DFT results

PET-OMAD-S (machine-learned potential) gives NbMoAs₃ [C2/m] a bulk modulus of 103 GPa.
MACE-MPA-0 (machine-learned potential) gives Zn₂MgSe₃ [P3̄m1] a G_VRH of 35.62 GPa, a Young's modulus E in the Hill approximation of 90.87 GPa, a C11 of 117.2 GPa, a C12 of 44.96 GPa, a C13 of 40.96 GPa and a C33 of 119.4 GPa.